PBEsol run on orthorhombic TaMoN2 (Imm2) finished: electronic DOS in a window of about ±0.2 eV centered on the Fermi energy = 0.341 states/eV per atom, mean Fermi velocity ⟨v_F⟩ = 5.081 10⁵ m/s